{"formula": "alpha-quartz SiO2", "sg": "P3221", "case": "B on Si's site next to interstitial Na, charge -1, spin 1/2, about C1 symmetry, nucleus: Na with 6 O at 2.14 to 2.49 Å, part of the defect, 3.02 Å from the atom with the most spin", "xc": "PBEsol on HSE06 geometries", "remark": "this charge is never the stable one; the isotropic part lacks core polarization", "isotropic part of the sodium-23 hyperfine tensor [MHz]": 9.99, "b(²³Na) [A∥ = a + 2b] [MHz]": 0.50}